Within r²SCAN on r²SCAN+rVV10 geometries, a Si atom (bonded to 3 H and N, and to O of the surface) of intact adsorbed SiH3(NMe2) on bare a-InGaZnO₄ surface (adsorption density 0.86 nm⁻²) (remark: one small patch, and a learned potential made the glass; at best metastable, as a reacted form is lower) is found to have a net Bader charge of the silicon atom in the ground state of 2.83 e, a final-state Bader charge of Si, including the core-hole charge of 2.15 e and a number of electrons gained by the adsorbate on core-hole formation from Bader analysis, which overestimates the charge transfer of 0.38.

The reaction [C2H6N]* + AlMe2(OiPr) → Me* + [C2H6N]AlMe(OiPr) (AlMe2(OiPr) = isopropoxodimethylaluminium) at a full inhibitor layer of bis(dimethylamino)dimethylsilane (bound by SiMe2(NMe2)2 → SiC4H12N* + C2H6N*; 1.3 per nm²) on bare W(110) surface (A = 1.48 nm², P = 10 Pa) was studied in transition-state theory on rev-vdW-DF2//r²SCAN+rVV10 (remark: not checked against measurements; from a constrained structure, not a true saddle; the top may be a constrained point on the way into the layer; with estimated vibrations), where its common logarithm of the forward reaction rate coefficient (per second, from the adsorbed state) at 250 °C equals -0.9.